{"formula": "Pd3Sn", "sg": "Pmmn, no. 59", "case": "using the Cu3Sn cell parameters", "xc": "PBEsol", "lowest optical phonon at the zone centre (negative if imaginary) [cm⁻¹]": 94.20}
{"formula": "SnMoS3Te", "sg": "P3m1, no. 156", "xc": "r2SCAN+D3(BJ)", "lowest optical phonon at the zone centre (negative if imaginary) [cm⁻¹]": 21.39}
{"formula": "B1 titanium carbide", "case": "-0.75% axial strain in the [001] direction", "xc": "LDA", "lowest optical phonon at the zone centre (negative if imaginary) [cm⁻¹]": 550.6}
{"formula": "Nb5Ag", "sg": "Cmmm, no. 65", "case": "+3% uniaxial deformation along [100], cell otherwise fixed", "xc": "r²SCAN", "lowest optical phonon at the zone centre (negative if imaginary) [cm⁻¹]": 89.89}
{"formula": "Pd2Cu2Zn", "sg": "I4/mmm, no. 139", "case": "using the Pd2Au2Zn cell parameters", "xc": "HSE06", "lowest optical phonon at the zone centre (negative if imaginary) [cm⁻¹]": 65.93}
{"formula": "AuGeAs", "sg": "P3m1, no. 156", "xc": "r²SCAN", "lowest optical phonon at the zone centre (negative if imaginary) [cm⁻¹]": 105.9}
{"formula": "BeCdO2", "sg": "P-4m2, no. 115", "xc": "PBEsol", "lowest optical phonon at the zone centre (negative if imaginary) [cm⁻¹]": 161.4}
{"formula": "Sc3Te2Se", "sg": "P-3m1", "case": "-4.5% uniaxial strain along [0001]", "xc": "PBEsol", "lowest optical phonon at the zone centre (negative if imaginary) [cm⁻¹]": 104.4}
{"formula": "CsRbSn2F6", "sg": "Pm", "case": "on the lattice of CsRbGe2F6", "xc": "r²SCAN", "lowest optical phonon at the zone centre (negative if imaginary) [cm⁻¹]": 38.76}
{"formula": "SnPb5Te6", "sg": "P-31m, no. 162", "xc": "PET-OMat-S (machine-learned potential)", "lowest optical phonon at the zone centre (negative if imaginary) [cm⁻¹]": -33.43}
{"formula": "Pt2Al3", "sg": "I4/mmm, no. 139", "xc": "HSE06", "lowest optical phonon at the zone centre (negative if imaginary) [cm⁻¹]": 77.68}
{"formula": "TiMnRhSn", "sg": "F-43m", "xc": "LDA", "lowest optical phonon at the zone centre (negative if imaginary) [cm⁻¹]": 214.6}
{"formula": "SrSnZnSb2", "sg": "Cmc21, no. 36", "xc": "r²SCAN", "remark": "doubtful: it relaxed to a cell whose proportions differ from the given one's by over 8%", "lowest optical phonon at the zone centre (negative if imaginary) [cm⁻¹]": 40.24}
{"formula": "SrAlO3", "sg": "Pm-3m, no. 221", "case": "strained +4.5% in shear between [110] and [001]", "xc": "r²SCAN", "lowest optical phonon at the zone centre (negative if imaginary) [cm⁻¹]": 186.2}
{"formula": "HfSe", "sg": "P63/mmc, no. 194", "case": "using the TiSe cell parameters", "xc": "MACE-MPA-0 (machine-learned potential)", "lowest optical phonon at the zone centre (negative if imaginary) [cm⁻¹]": 141.5}
{"formula": "half-Heusler TiPtGe", "sg": "F-43m", "xc": "WC", "lowest optical phonon at the zone centre (negative if imaginary) [cm⁻¹]": 191.7}
{"formula": "silicon carbide", "sg": "I212121, no. 24", "case": "under an applied pressure of 20 GPa", "xc": "r²SCAN", "lowest optical phonon at the zone centre (negative if imaginary) [cm⁻¹]": 232.8}
{"formula": "Zn3PI3", "sg": "Pm", "xc": "PET-OMAD-S (machine-learned potential)", "lowest optical phonon at the zone centre (negative if imaginary) [cm⁻¹]": 34.59}
{"formula": "ordered ScSe0.5S0.5", "sg": "P63/mmc, no. 194", "xc": "MACE-MPA-0 (machine-learned potential)", "lowest optical phonon at the zone centre (negative if imaginary) [cm⁻¹]": 85.87}
{"formula": "LaAlSn", "sg": "P-6m2, no. 187", "xc": "PBEsol", "lowest optical phonon at the zone centre (negative if imaginary) [cm⁻¹]": -42.29}
{"formula": "RbO2Cl", "sg": "Cmcm, no. 63", "case": "-0.5% (001) biaxial strain", "xc": "r²SCAN", "lowest optical phonon at the zone centre (negative if imaginary) [cm⁻¹]": 26.38, "mean electronic relative permittivity": 2.465, "long-wavelength refractive index (mean over directions)": 1.570}
{"formula": "β-BaHfP2O8", "xc": "MACE-MPA-0 (machine-learned potential)", "lowest optical phonon at the zone centre (negative if imaginary) [cm⁻¹]": -39.52}
{"formula": "MoCl6", "sg": "P-31m, no. 162", "case": "under an applied pressure of 1.5 GPa", "xc": "r2SCAN+D3(BJ)", "lowest optical phonon at the zone centre (negative if imaginary) [cm⁻¹]": 88.03}
{"formula": "B2PAs", "sg": "P-4m2", "case": "+1.5% biaxial strain in the (100) plane", "xc": "PBEsol", "lowest optical phonon at the zone centre (negative if imaginary) [cm⁻¹]": 245.9}
{"formula": "TiAuGa", "sg": "F-43m, no. 216", "xc": "MACE-MPA-0 (machine-learned potential)", "lowest optical phonon at the zone centre (negative if imaginary) [cm⁻¹]": 153.4}
{"formula": "La2PdIrMg4", "sg": "Amm2, no. 38", "xc": "PBEsol", "lowest optical phonon at the zone centre (negative if imaginary) [cm⁻¹]": 62.02}
{"formula": "delta-AuSn", "sg": "P63/mmc, no. 194", "case": "-2.4% (0001) biaxial strain", "xc": "vdW-DF", "lowest optical phonon at the zone centre (negative if imaginary) [cm⁻¹]": 53.83}
{"formula": "PdNiTe4", "sg": "P2/m, no. 10", "case": "strained +6.75% in shear between [001] and [010]", "xc": "r2SCAN+D3(BJ)", "lowest optical phonon at the zone centre (negative if imaginary) [cm⁻¹]": 66.66}
{"formula": "LiRuBr4", "sg": "I-4, no. 82", "xc": "PBEsol", "remark": "doubtful: a missing or small moment may come from starting with too little spin, or none", "lowest optical phonon at the zone centre (negative if imaginary) [cm⁻¹]": 14.82}
{"formula": "HfTi2Au2NiAl3", "sg": "Amm2", "xc": "PBEsol", "lowest optical phonon at the zone centre (negative if imaginary) [cm⁻¹]": 81.48}
{"formula": "Zr3S2Se4", "sg": "P-3m1, no. 164", "case": "-1% (0001) biaxial strain", "xc": "rVV10", "lowest optical phonon at the zone centre (negative if imaginary) [cm⁻¹]": 22.11}
{"formula": "CdB2GeO6", "sg": "R-3", "xc": "r²SCAN", "lowest optical phonon at the zone centre (negative if imaginary) [cm⁻¹]": 142.1, "mean lattice thermal conductivity at 300 K [W/(m K)]": 11.15, "lattice thermal conductivity across the c axis at 300 K [W/(m K)]": 12.86, "lattice thermal conductivity along the c axis at 300 K [W/(m K)]": 7.730, "mean lattice thermal conductivity at 300 K with a single isotope of each element [W/(m K)]": 11.52}